r²SCAN+rVV10 gives the band of the Ga-O stretch of OH bonded to Ga (the higher in wavenumber of 2 such; one mode per cell) at the reacting site before the step O-H* + O-AlCl2* → (O)2AlCl* + HCl (earlier: AlCl3 monomer binds at O-H and loses Cl as HCl) on amorphous InGaZnO$_{4}$ surface carrying 6.9 × 10¹⁴ OH/cm² (supercell cross-section 1.2 nm²) (remark: such values missed their lab check in r2SCAN+rVV10; one small patch, and a learned potential made the glass; other bonds also changed, which the equation doesn't show) a harmonic frequency of 675 1/cm and a harmonic wavenumber ν̃ of the deuterated analogue (D instead of H) of 681 1/cm.
PBEsol at r²SCAN's lattice predicts that P on Si's site next to interstitial H in ZrSiO4 (I41/amd) (charge 0, Cs symmetry, local vibrational mode: the 2nd highest of 5, a bend or wag of H across its bond to P) has a harmonic vibrational frequency of 1415 1/cm.